Compound & Case & Functional & Remark & Result \\
\hline
surface obtained by adding 0.8 HCl units per nm² to clean Si(100) with p(2×2) dimer buckling & recoil ejection of H from the surface, H recoil perpendicular to and away from the surface, site 0.49 Å below the outermost atom, 1 H–Si surface bond, cell area 1.18 nm², 0 K & DFT (r2SCAN) & this method missed its lab check on differences between elements' cohesive energies & frozen-geometry removal energy E$_{rem}$ of neutral H 3.48 eV \\
Cl on O's site in amorphous In-Ga-Zn oxide (In:Ga:Zn = 2:2:1) & - & HISS & a learned potential made the glass; not checked against measurements; a lower hop is often missed; one hop doesn't show how mobile it is; the sites that gave a value needn't be typical & site-to-site standard deviation of the lowest single-hop migration barrier of Cl in charge state +1 0.56 eV \\